HfZrO₄ (hafnium zirconate) (Pc, #7), lanthanum-fluorine pair (La_Hf–F_O), polar orthorhombic phase, Hf and Zr in alternate (001) planes, charge -1, spin 1/2, on the O site with 1 Hf and 2 Zr at a mean 2.11 Å, about C1 symmetry, nucleus: Hf with 7 O at 2.05 to 2.23 Å, 3.38 Å from the atom with the most spin by PBEsol on HSE06 geometries (remark: hardly checked against measurements for such a metal; the isotropic part lacks core polarization) -> Hf-177 isotropic HFCC 27.4 MHz, axial part (A∥ − A_iso)/2 of the ¹⁷⁷Hf hyperfine tensor -0.96 MHz
monoclinic hafnium(IV) oxide (P2₁/c, #14), yttrium-niobium pair (Y_Hf–Nb_Hf), charge -1, spin 1/2, about C1 symmetry, nucleus: Hf with 7 O at 2.06 to 2.25 Å, 3.44 Å from the atom with the most spin by PBEsol on HSE06 geometries (remark: hardly checked against measurements for such a metal; the isotropic part lacks core polarization) -> Hf-177 isotropic HFCC 12.0 MHz, axial part (A∥ − A_iso)/2 of the ¹⁷⁷Hf hyperfine tensor -0.23 MHz
α-quartz SiO2 (P3221), Hf on Si's site next to Mg on Si's site, charge -1, spin 1/2, about C1 symmetry, nucleus: Hf with 5 O at 1.92 to 2.39 Å, part of the defect, 2.01 Å from the atom with the most spin by PBEsol on HSE06 geometries (remark: HSE06, which gave the structure, may spread the hole too far; the isotropic part lacks core polarization) -> Hf-177 isotropic HFCC -14.0 MHz, axial part (A∥ − A_iso)/2 of the ¹⁷⁷Hf hyperfine tensor 5.83 MHz
hexagonal lanthanum sesquioxide, vacancy-hafnium pair (V_O–Hf_La), charge -3, spin 1, on the O site with 4 La at a mean 2.39 Å, about Cs symmetry, nucleus: Hf with 3 O at 2.04 Å, part of the defect, 3.44 Å from the atom with the most spin by DD-PBE0 on HSE06 geometries (remark: hardly checked against measurements for such a metal; the ground state is unsure; the isotropic part lacks core polarization) -> Hf-177 isotropic HFCC -76.6 MHz, axial part (A∥ − A_iso)/2 of the ¹⁷⁷Hf hyperfine tensor -3.25 MHz
zircon-type hafnium(IV) silicate, fluorine-boron pair (F_O–B_Si), charge +1, spin 1/2, about Cs symmetry, nucleus: Hf with 8 O at 2.10 to 2.31 Å, 4.01 Å from the atom with the most spin by PBEsol on HSE06 geometries (remark: the isotropic part lacks core polarization) -> Hf-177 isotropic HFCC -6.29 MHz, axial part (A∥ − A_iso)/2 of the ¹⁷⁷Hf hyperfine tensor 1.06 MHz
beta-trisilicon tetranitride (P6₃/m, #176), hafnium-carbon pair (Hf_Si–C_Si), charge -1, spin 1/2, about Cs symmetry, nucleus: Hf with 5 N at 2.01 to 2.30 Å, part of the defect, 2.97 Å from the atom with the most spin by r²SCAN on HSE06 geometries (remark: the isotropic part lacks core polarization) -> Hf-177 isotropic HFCC 49.7 MHz, axial part (A∥ − A_iso)/2 of the ¹⁷⁷Hf hyperfine tensor -0.71 MHz